When triclinic Br₄CsIn₂Rb (P1, No. 1) is calculated with r2SCAN meta-GGA, the calculated band gap is 2.50 eV.

We ran DSH on trigonal H₂O₃Zn₂ (P3̄m1, No. 164) and found that its calculated band gap is 4.60 eV.